First-principles data

r²SCAN predicts that a neutral Bi interstitial in Ba3Bi4O12 in Im-3 (38-atom cell, from the pure elements) (remark: doubtful) has a formation energy E_f of -2.81 eV.
HSE06 predicts that the (001) face of Sc₃Te₄ in C2/m (slab thickness = 6.3 Å) (remark: doubtful: it includes the strain energy of another functional's geometry) has an E_surf of 0.92 J m-2.